Calculated properties

According to GGA-PBEsol, BeSe in P42/mnm has a volume of 17.7 Å³ per atom.